DFT results

a-HfO<sub>2</sub> (6.7 OH/nm²), reaction O-[C5H10F3Si]* + Hf(NMe2)4 → O-Hf(NMe2)3* + [C5H10F3Si]NMe2 (Hf(NMe2)4 = tetrakis(dimethylamido)hafnium) at a full inhibitor layer of (dimethylamino)dimethyl(3,3,3-trifluoropropyl)silane (bound by SiMe2(C2H4CF3)(NMe2) + H* → SiC5H10F3* + C2H7N; 1.7 per nm²), in-plane cell area 1.19 nm², pressure of the gas 10 Pa / transition-state theory on HSE06-D3(BJ)//r²SCAN+rVV10 (remark: not checked against measurements; an unconfirmed saddle; one patch of a glass that a learned potential made; other bonds change too; with estimated vibrations) / decadic logarithm of the rate coefficient in s⁻¹ for reaction out of the adsorbed state at 250 °C -7.1
clean TiN(100), reaction [C5H7O2]* + Mo(cht)(CO)3 → [C5H7O2]Mo(cht)(CO)2* + CO (Mo(cht)(CO)3 = tricarbonyl(cycloheptatriene)molybdenum) at a full inhibitor layer of acetylacetone (enol) (bound by Hacac → C5H7O2* + ½ H2; 3.4 per nm²), less one molecule per cell,, in-plane cell area 1.78 nm², pressure of the gas 10 Pa / transition-state theory on optB88-vdW//r²SCAN+rVV10 (remark: not checked against measurements; a spectator ligand has slipped on or left its metal; with estimated vibrations) / common logarithm of the net per-site reaction rate in s⁻¹ at 150 °C, competition from other reactions ignored -15.2 / common logarithm of the net per-site reaction rate in s⁻¹ at 250 °C, competition from other reactions ignored -12.9 / common logarithm of the net per-site reaction rate in s⁻¹ at 350 °C, competition from other reactions ignored -11.3